{"compound": "amorphous InGaZnO4", "system": "H atom (neighbours Zn at 1.63 Å (which has 3 O), Ga at 1.73 Å (3 O); nearest O at 2.47 and 2.71 Å; H at 2.26 Å) at an O vacancy holding two H (charge 0; as two H on metals; the missing O was bonded to 2 Ga and 1 Zn; nearest metals Ga at 1.7 Å, Ga at 1.9 Å, Zn at 2.0 Å, Zn at 3.8 Å and In at 3.9 Å)", "method": "r²SCAN", "remark": "such values missed their lab check, which had only other elements; a learned potential made the glass", "quadrupole coupling C_Q of ²H [MHz]": 0.077, "field-gradient asymmetry η": 0.23}